DFT results

Q: What does GGA-PBEsol give for ZrTi2VSi4 (space group Pmm2)?
A: The formation energy is -0.53 eV per atom.

Task: estimate the DFT-LDA result for ordered AlP0.5As0.5 (space group P3m1) (under uniaxial strain of +2% in the [0001] direction).
Answer: electron effective mass 0.32 m_0

Q: What does GGA-PBEsol give for GeCuPF (space group P4/mmm)?
A: The B0 is 96 GPa.

Task: estimate the MACE-MPA-0 (machine-learned potential) result for ScIn2AlO6 (space group R3).
Answer: wavenumber of the lowest-lying optical phonon at the Brillouin zone centre (negative if imaginary) 133.1 cm-1

Task: estimate the DFT-LDA result for Al2PBi (space group R-3m).
Answer: N(EF) 0.395 states/eV per atom and Fermi-surface average of vF 9.908 10⁵ m/s

Task: estimate the GW (G₀W₀@PBEsol) result for Ga2InB3N6 (space group P3m1).
Answer: theoretical lowest direct band-gap energy E_dir 1.402 eV

Q: What does PBE+rVV10L give for a two-dimensional crystal of TiTe2?
A: The ionization energy is 5.27 eV.

Task: estimate the GGA-PBEsol result for SbNiO3 (space group R-3c).
Answer: density of states within about 0.2 eV of the Fermi energy 0.459 states/eV per atom

Q: What does GGA-PBEsol give for Sr2HfRuO6 (space group C2/m)?
A: The density of states within about 0.2 eV of the Fermi energy is 0.268 states/eV per atom, the near-EF spin polarization is -92.72 % and the maximum atom-resolved spin moment is 1.381 μ_B.

Task: estimate the r2SCAN meta-GGA result for TaWMoP3 (space group Cm).
Answer: a-axis length 8.588 Å, length of lattice vector b 3.260 Å, lattice parameter c 6.517 Å, density 10.29 g/cc, average distance from each atom to its closest neighbor 2.461 Å and lattice angle β of the conventional cell 101.6 degrees

Task: estimate the GGA-PBEsol result for ordered Al0.5Ga0.5N (space group P4/mmm).
Answer: B0 249 GPa

Task: estimate the GGA-PBE result for InCoF4 (space group P-43m).
Answer: formation energy -1.77 eV per atom

Q: What does SevenNet-l3i5 (machine-learned potential) give for TiV (space group Cmmm) (on the lattice of TiNb) (remark: without LO-TO splitting)?
A: The highest optical phonon frequency at Γ is 149 cm-1.

Task: estimate the SCAN result for Ga2PN (space group Ima2) (Ima2 order).
Answer: theoretical VBM–CBM gap 0.00 eV

Q: What does r2SCAN meta-GGA give for a two-dimensional crystal of SnPtS2Se2 (+2% in-plane uniaxial strain perpendicular to the shortest lattice vector)?
A: The mh* (harmonic average over directions) is 0.419 m_0, the strain energy per atom is 3.697 meV per atom and the uniaxial stress (tension positive) is 1.552 N/m.

Task: estimate the r2SCAN+rVV10 result for Co2NF (space group R3m).
Answer: net magnetic moment μ 0.67 Bohr magnetons per atom

Task: estimate the GGA-PBEsol result for cubic CsPbBr3 (under uniaxial strain of -1.6% in the [111] direction).
Answer: strain energy per atom 0.410 meV per atom and uniaxial stress σ (positive in tension) -0.182 GPa

Q: What does MACE-MPA-0 (machine-learned potential) give for ordered Sn0.125Ge0.875 (space group P-43m) (at the lattice parameters of SnSi7)?
A: The B0 is 110 GPa.

Q: What does r2SCAN meta-GGA give for Cd2SnSe2Te (space group I4/mmm)?
A: The theoretical VBM–CBM gap is 0.00 eV.

Task: estimate the r2SCAN meta-GGA result for ordered Zr0.25Ti0.75Si (space group Pm) ((001)-plane biaxial strain: +1%).
Answer: theoretical VBM–CBM gap 0.00 eV

Task: estimate the DFT-LDA result for Ru2Cu3Al3 (space group P-6m2).
Answer: density of states within about 0.2 eV of the Fermi energy 0.453 states/eV per atom

Task: estimate the GGA-PBEsol result for BC2N (space group P2221) (-1.6% biaxial strain in the (010) plane).
Answer: longest N–X distance (X = first-shell neighbor) 1.570 Å and out-of-plane strain ε⊥ for the (010) orientation 0.519 %

Q: What does PBE+D3 give for Cd2STe (space group P3m1)?
A: The atomic volume is 30.0 Å³/atom.

Task: estimate the r2SCAN meta-GGA result for InAl2As2P (space group P3m1).
Answer: Hill-averaged shear modulus GH 40.59 GPa, modulus of elasticity (Hill average) 102.8 GPa, C11 135.1 GPa, C12 46.29 GPa and C13 37.62 GPa